rock salt magnesium monoxide, boron–boron defect pair (B_Mg–B_Mg), charge -1, C2v symmetry, atom: the other of the defect's two B, with 2 O, 1 B and 1 Mg as neighbours by r2SCAN meta-GGA => single-atom (Einstein) wavenumber (stiffest axis, with all other atoms held) 1127 cm-1, single-atom (Einstein) wavenumber (middle axis, with all other atoms held) 752 cm-1, single-atom (Einstein) wavenumber (softest axis, with all other atoms held) 511 cm-1
amorphous In-Ga-Zn oxide (In:Ga:Zn = 1:2:1), O atom (bonded to 2 Ga and 1 Zn; to 3 Ga and 1 Zn without the defect; 3.47 Å from the defect) at an O vacancy with one H 3.3 Å away (charge -1; as H on metal; the missing O was bonded to 2 Ga and 1 Zn; the metals nearest to the vacant site are In at 1.5 Å, Ga at 1.8 Å, Zn at 2.1 Å, In at 3.2 Å and Ga at 3.3 Å) by r2SCAN meta-GGA (remark: such values missed their lab check; a learned potential made the glass; metals trap two of the electrons, and in HSE06 such forms are almost never as stable as charge +1) => quadrupole coupling C_Q of ¹⁷O 3.99 MHz, field-gradient asymmetry η 0.43
amorphous Ta2O5 with 4.7 OH per nm², Ta atom (in C8H19N2Ta; bonded to 2 N, and to 2 O of the surface) of the adsorbed product of the step O-H* + O-Ta(NtBu)(NEt2)2* → (O)2Ta(NtBu)(NEt2)* + HNEt2 (earlier: Ta(NtBu)(NEt2)3 binds at O-H and loses NEt2 as HNEt2), coverage 0.79 per nm² by HSE06 ΔSCF on r²SCAN+rVV10 geometries (remark: not checked against measurements; one small patch, and a learned potential made the glass; the surface is metastable, as it has a lower form; the product may have lower forms; less sure for a transition metal in a compound) => core-level Ta 4f7/2 binding-energy shift (relative to Ta bonded to 4 N in gaseous Ta(NtBu)(NEt2)3) 0.16 eV
α-cristobalite SiO2(101) with 4.9 single silanols per nm², reaction O-GaEt2* + N2O → O-GaEt(OEt)* + N2 (oxidant's insertion; following O-H* + GaEt3 → O-GaEt2* + C2H6; the grafted Ga is bonded to one O and one OH of the surface), 1.63 nm² cell by r²SCAN+rVV10 => Ga-O distance at the transition state (a bond that the reaction forms) 1.91 Å, C-O distance at the transition state (a bond that the reaction forms) 2.35 Å, Ga-C distance at the transition state (a bond that the reaction breaks) 2.10 Å, O-N distance at the transition state (a bond that the reaction breaks) 1.55 Å, lower bound on the transition state's imaginary frequency 673 cm-1
amorphous In-Ga-Zn-O (In:Ga:Zn = 1:4:1), O atom (bonded to 2 Ga and 1 Zn; 3.21 Å from the defect) at interstitial H (charge +1; as a hydroxyl; nearest metals Ga at 2.3 Å, In at 2.8 Å, Ga at 3.0 Å, Zn at 3.1 Å and Ga at 3.2 Å) by LAK on r²SCAN geometries (remark: such values missed their lab check; a learned potential made the glass; includes a lasting rearrangement of the glass) => quadrupole coupling C_Q of ¹⁷O 5.55 MHz
W(110) (clean surface), ordered monolayer of the phosphonic acid C7H9O3P (R-PO(OH)2 → RPO3H* + ½ H2, R = benzyl) by BEEF-vdW on rev-vdW-DF2 geometries (remark: this kind of calculation missed its lab check) => packing density with the lowest energy per molecule (out of 3.54, 4.04 and 4.72) 3.54 molecules/nm²
the reaction SiH3CH3* → CH3* + SiH3* on Si-terminated CoSi2(111) precovered with 0.7 iPr-dad per nm², 1.49 nm² cell, iPr-dad: 1,4-diisopropyl-1,4-diazabutadiene by rev-vdW-DF2 (remark: not checked against measurements) => reaction energy (each species adsorbed separately) -0.75 eV
non-crystalline In-Ga oxide of metal composition In:Ga = 1:1, O atom (bonded to 3 In; 3.07 Å from the defect) at an O vacancy with one H 3.3 Å away (charge -1; as H on metal; the missing O was bonded to 1 In and 2 Ga; the metals nearest to the vacant site are In at 1.5 Å, Ga at 1.7 Å, Ga at 2.7 Å, Ga at 3.5 Å and In at 3.7 Å) by HSE06 on r²SCAN geometries (remark: such values missed their lab check; a learned potential made the glass; metals trap two of the electrons, and in HSE06 such forms are almost never as stable as charge +1) => quadrupole coupling C_Q of ¹⁷O 5.46 MHz
rearranged form of amorphous Al2O3 with OH, then modified (added HCl: 5.4 per nm²), recoil ejection of AlCl3 from the surface, kick along the outward normal to the group AlCl3 as a whole, which has 1 Al-O bond to the surface and whose Al lies 1.57 Å below the highest atom, 1.11 nm² cell at 0 K, one trajectory after a recoil of 5.273 eV by r²SCAN molecular dynamics (remark: may be off, as the trajectory didn't conserve energy well; a learned potential made the glass) => greatest force pulling the AlCl3 back 3.16 eV/Å, rise of the AlCl3 at the greatest force 0.890 Å, angle of its flight from the normal (as the AlCl3 comes clear) 43 degrees, kinetic energy of its lateral motion (as the AlCl3 comes clear) 0.12 eV, kinetic energy of its rotation and vibration (as the AlCl3 comes clear) 0.64 eV, kinetic energy of the slab (as the AlCl3 comes clear) 0.96 eV
H loss from adsorbed SiH₃CH₃ to give SiH₂CH₃* and H* on the Co/Si termination of CoSi(100) after preadsorption of 3.4 CH₂CHCH₂/nm², slab cell with a surface area of 1.17 nm² by r²SCAN+rVV10//rev-vdW-DF2 (remark: not checked against measurements; the layer rearranges into a higher form than its reference, and a lower one may exist; the slab's lower magnetic state isn't used) => reaction energy (each species adsorbed separately) -0.12 eV
Ge–Si bond oxidation in Ge(SiH₃)₂(OH)-SiH₃ (SiGe model cluster) by aqueous ClO⁻, reactants plus 3 explicit H2O, etchant conc. 1 M, multistep oxidative route by PBE0-D3(BJ)/SMD//B3LYP-D4 (remark: this method missed its lab check) => Gibbs energy of the reactant complex relative to the separated reactants (25 °C) 17.7 kJ/mol, Gibbs energy of the first transition state relative to the separated reactants (Si-O forms, 25 °C) 39.1 kJ/mol, Gibbs energy of the intermediate relative to the separated reactants (with the bond whole, 25 °C) 28.6 kJ/mol, Gibbs energy of the second transition state relative to the separated reactants (Ge-O forms, Ge-Si breaks and O-Cl breaks, 25 °C) 32.3 kJ/mol, Gibbs energy of the product complex relative to the separated reactants (25 °C) -383.3 kJ/mol
surface step CH₃N(CH₂)CH₂CH(CH₃)O* → CH₃NCH₂CH(CH₃)O* + CH₂* on aluminum/copper-terminated θ-CuAl₂(101) by rev-vdW-DF2 (remark: this method missed its lab check; the surface itself rearranges) => activation barrier from the adsorbed reactant 1.16 eV
InGaZnO₄:Ge (R3m) at a doping concentration of 4.9×10²⁰ cm⁻³ (4% of Ga replaced), crystalline, Ga and Zn in distinct layers, ordered neutral dopants, lattice constants fixed at pristine r2SCAN values, SOC neglected by LAK on r²SCAN geometries (remark: not checked against measurements) => shift of the valence band edge on doping (aligned at the host's cores) -0.018 eV, spectral weight kept by the valence band edge 97 %, share of the valence band edge on Ge 0.0 %, shift of the conduction band edge on doping (aligned at the host's cores) -0.054 eV, spectral weight kept by the conduction band edge 99 %, share of the conduction band edge on Ge 1.5 %
amorphous Y2O3, reaction Y-O + NH3 → Y-NH2 + H-O of one molecule with one Y-O bond, at one 2.12 Å bond picked for a low transition state, with the attacked Y bonded to 5 O, and the leaving O to 4 Y at angles of 96°, 98° and 160° to the bond by r²SCAN+rVV10 (remark: this method missed its lab check on reaction energies; a learned potential made the glass; other bonds change too; the search is unsure in glasses with a metal; the attacked bond doesn't fully break) => reaction energy (from the free gas and the empty glass, negative if favourable) -0.53 eV
hydroxylated (111) surface of bixbyite-type In₂O₃ with a bridging OH coverage of 3.4 nm⁻², C atom (in C2H3O2; bonded to 3 H and C) of the adsorbed product of the step OH* + AcOH → OAc* + H2O, 0.56 nm⁻² coverage by r²SCAN on r²SCAN+rVV10 geometries (remark: the product may have lower forms) => Bader charge of C (ground state) -0.03 e, Bader charge of C (with the core hole, counting its charge) -1.09 e, adsorbate's gain of Bader electrons with the core hole (which overstates the charge transfer) 0.14
clean (1̄11) surface of HfO₂ in the monoclinic phase, band of the antisymmetric N-C stretch of CH3 bonded to N (mixed with the rock of CH3 bonded to N; the lower in wavenumber of 2 such; one mode per cell) at the reacting site after the step SiMe2(NMe2)2 → SiMe2(NMe2)* + NMe2*, 1.3 nm² per periodic cell by rev-vdW-DF2 (remark: the product may have lower forms) => mean length of the stretching bonds 1.483 Å
fluorine-passivated wurtzite ZnO(101̄0) with 11.9 fluorine atoms per nm², ligand transfer F* + Sn(CH3)4 → CH3* + SnF(CH3)3, which hands CH3 to a top Zn atom (originally bonded to 4 F and 1 O), 1.34 nm² slab cell by ωB97M-V//r²SCAN+rVV10 (remark: not checked against measurements; the surface is metastable, as it has a lower form) => reaction energy (from the separated reactants to the separated products, in the surface's lowest form found) 0.37 eV
3C-carborundum, tungsten on the silicon site (W_Si), charge state +1, 1 unpaired electron, free-carrier scattering neglected by r²SCAN + T-matrix and Boltzmann transport (remark: this method missed its lab check on dopants that give free carriers; the defect's scattering is probably a little low; leaves out scattering by the defect's spin or reorientation; the force constants are rough) => lattice thermal conductivity at 300 K (1e17 defects/cm³) 497 W/(m K), lattice thermal conductivity at 300 K (1e18 defects/cm³) 454 W/(m K), lattice thermal conductivity at 300 K (1e19 defects/cm³) 333 W/(m K), lattice thermal conductivity at 300 K (1e20 defects/cm³) 149 W/(m K)
short-circuited WN(0001)/Hf₀.₅Zr₀.₅O₂(001)/WN(0001) capacitor with a polar Pca2_1 film and N-terminated electrodes, single-domain ordered-alloy film of 8 cation layers, abrupt interfaces, NiAs-type WN coherently strained to the film, cubic fluorite as the polarization reference by LDA on r²SCAN+rVV10 geometries (remark: the same calculation in HSE06 missed its lab check; the electrode is strained by up to 7.2%; the relaxation didn't fully converge; an electrode reconstructed) => electron barrier (interface that the polarization points away from) 0.96 eV, electron barrier (interface that the polarization points toward) 2.74 eV, hole barrier (interface that the polarization points toward) 1.29 eV
gas-phase dissociative electron attachment e⁻ + Pd(NH2)(acac) → Pd(acac) + NH2⁻, acac: acetylacetonato by B2GP-PLYP-D3(BJ)//ωB97X-D3(BJ) (remark: not checked against measurements) => thermochemical threshold energy at 0 K 1.56 eV
bare (111)-oriented Al, band of the C-O stretch of CO bonded to Al (mixed with the C-O stretch of CO bonded to Ru; one mode per cell) at the reacting site after the step Ru(dmbd)(CO)3 → Ru(dmbd)(CO)2* + CO* (dmbd = 2,3-dimethylbutadiene), 1.1 nm² per periodic cell by r²SCAN+rVV10 (remark: the product may have lower forms) => mean length of the stretching bonds 1.149 Å, Cartesian force constant between the bond's two atoms (along the bond) 98.2 eV/Å², share of the named motion in the band 52 %
CH₃CCH adsorbed on RuAl(110) exposing both Al and Ru atoms by detailed balance with unit sticking on optB88-vdW//rev-vdW-DF2 (remark: the same calculation in rev-vdW-DF2 missed its lab check on binding energies) => log10 of the desorption rate constant in s⁻¹ (200 °C) -12.7, log10 of the desorption rate constant in s⁻¹ (300 °C) -7.4, log10 of the desorption rate constant in s⁻¹ (400 °C) -3.7
bond scission of adsorbed IrO₃ that gives IrO₂* and O* on iridium (100) by rev-vdW-DF2 (remark: this method missed its lab check; no saddle, as the path falls straight to the products) => energy of the proposed path's top above the adsorbed reactant 0.07 eV
P substituting for W at the coincidence interface of tetragonal WSi2(110) with N-terminated TiN(111), most stable site, one solute atom per 0.71 nm², matched at 4:9 surface cells, rotated by 0.2°, TiN strained by 1.2% and 0.4% by r2SCAN meta-GGA (remark: an idealized interface, with no sites tried inside the TiN) => shortest P-Si distance from the solute 2.16 Å, shortest P-N distance from the solute 2.47 Å, shortest P-W distance from the solute 2.54 Å, Bader charge of the P solute -1.26 e, Voronoi volume of the P solute 15.6 Å³
amorphous In-Ga-Zn oxide (In:Ga:Zn = 1:3:6), nearest metal to an H on metal at interstitial H (charge -1) by r²SCAN ΔSCF (remark: not checked against measurements; a learned potential made the glass; without the cell's charged background, about 0.2 eV higher per unit of positive charge; some sites include a lasting rearrangement of the glass; most sites probably have a lower form) => core-level Ga 2p binding-energy shift (relative to its element's mean in the defect-free film, mean over 8 sites where that is Ga) -0.21 eV, core-level Ga 2p binding-energy shift (relative to its element's mean in the defect-free film, lowest of 8 sites where that is Ga) -0.49 eV, core-level Ga 2p binding-energy shift (relative to its element's mean in the defect-free film, highest of 8 sites where that is Ga) 0.19 eV, core-level Zn 2p binding-energy shift (relative to its element's mean in the defect-free film, mean over 23 sites where that is Zn) 0.11 eV, core-level Zn 2p binding-energy shift (relative to its element's mean in the defect-free film, lowest of 23 sites where that is Zn) -0.30 eV, core-level Zn 2p binding-energy shift (relative to its element's mean in the defect-free film, highest of 23 sites where that is Zn) 0.74 eV
IrO2 (P42/mnm), S trapped at a vacancy of O, S next to 3 Ir and 1 O by r2SCAN meta-GGA => vibrational energy ħω of S in the fixed host (lowest of three modes) 29 meV, vibrational energy ħω of S in the fixed host (middle of three modes) 68 meV, vibrational energy ħω of S in the fixed host (highest of three modes) 82 meV
hafnium zirconate (Pc), titanium–yttrium defect pair (Ti_Hf–Y_Zr), polar orthorhombic phase, Hf and Zr in alternate (001) planes, charge 0, spin 1/2, about C1 symmetry, nucleus: Ti with 7 O at 1.93 to 2.29 Å, part of the defect, 2.03 Å from the atom with the most spin by r²SCAN on HSE06 geometries (remark: transition-metal guests' couplings missed their lab check; a lower, rearranged state exists; the orbital term is left out, and may be large; in a test radical the isotropic part was over 25% off the all-electron value) => axial ⁴⁷Ti hyperfine coupling b (A∥ = a + 2b) -0.23 MHz
V_O defect in amorphous In-Zn oxide, In/Zn = 1/3, model 1 (153 atoms/cell) by r2SCAN meta-GGA (remark: a learned potential made the glass; not checked against measurements; the RPA puts such levels lower in energy) => transition level below conduction band (+2/0, between each charge's most stable site) -0.70 eV
pristine (101̄0) face of GaN, ordered monolayer of the thiol C12H10S (R-SH → RS* + H*, R = biphenyl-4-yl, H* on a surface anion), areal density 3.04 nm⁻², 1-molecule supercell by BEEF-vdW on rev-vdW-DF2 geometries (remark: not checked against measurements) => reaction energy per molecule (from the uncoated surface and the gas, negative if favourable) -3.04 eV
polar o-ZrO₂ co-doped on the cation sublattice with Sc (12.5%) and Mo (6.25%), unstressed, one Zr₂₆Sc₄Mo₂O₆₄ SQS, uniform polarization inversion, SA-type oxygen displacement across the cation planes, Pbcm structure on the path by DFT-LDA (remark: the same calculation in r2SCAN+rVV10 missed its lab check; real films switch at far lower fields) => intrinsic coercive field from the path's steepest slope (forward) 15.4 MV/cm, intrinsic coercive field from the path's steepest slope (backward) 15.2 MV/cm
the aqueous cleavage of the Si-N bond of Si(NH2)2(OH)-NH2 (a cluster model of silicon nitride) by HF2⁻ with NH4⁺, 3 further explicit waters, etchant at 1 mol/L, its parts already together, associative path by ωB97M-V/SMD//B3LYP-D4 (remark: this method missed its lab check) => electronic energy of the reactant complex relative to the separated reactants -69.0 kJ/mol, electronic energy of the first transition state relative to the separated reactants (Si-F forms) -49.2 kJ/mol, electronic energy of the intermediate relative to the separated reactants (adduct) -112.9 kJ/mol, electronic energy of the second transition state relative to the separated reactants (Si-N breaks) -86.0 kJ/mol, electronic energy of the product complex relative to the separated reactants -175.8 kJ/mol
zinc blende indium monophosphide, phosphorus–vacancy defect pair (P_In–V_In), charge 0, spin 1/2, about Cs symmetry, nucleus: P with 4 P at 2.18 to 2.27 Å, part of the defect, 6.6 Å from the atom with the most spin by DD-PBE0 on HSE06 geometries (remark: a lower, rearranged state exists) => net spin on the atom (in its Voronoi cell) 0.000 electrons